DFT results

[GW (G0W0@HSE06)] orthorhombic Li2CaPH in Cmcm, #63, cell parameters taken from Li2SrPH: theoretical minimum direct band gap = 2.679 eV
[DFT-PBEsol] trigonal InGaAlP3 in P3m1, #156, cell parameters taken from InGaAlAs3: softest optical mode frequency at q = 0 (negative if unstable) = 63.54 1/cm
[DFT (r2SCAN)] orthorhombic Bi3Sb2Se in Immm, #71: electronic density of states near the Fermi level (within about 0.2 eV) = 0.574 states/eV per atom, arithmetic mean of the Voigt and Reuss shear moduli = 15.11 GPa, VRH-averaged elastic modulus E = 41.65 GPa, Hill-averaged Poisson ratio = 0.379, polycrystalline longitudinal elastic wave velocity vl = 3.015 km/s, vt (polycrystal) = 1.333 km/s
[DFT (r2SCAN)] rhombohedral Cu3TaS3Te in R3m, #160: formation enthalpy = -0.6 eV per atom
[v2-sregTM] trigonal NiPd2In3 in P3m1, #156: electronic density of states near the Fermi level (within about 0.2 eV) = 0.490 states/eV per atom
[HISS] monoclinic Ca4Ni4Al in C2/m, #12: average volume per atom = 21 Å³ per atom
[MS0] triclinic C12H8N2Te4 in P-1, #2, (001) biaxial strain, ε∥ = +2%, ε⊥ = 0: electronic density of states near the Fermi level (within about 0.4 eV) = 0.082 states/eV per atom
[PET-OMat-S (machine-learned potential)] U2RuGa8 in P4/mmm, +1.6% uniaxial strain along [001] (remark: not the ground state): strain energy per atom = 1.700 meV per atom, σ (uniaxial, tension positive) = 1.801 GPa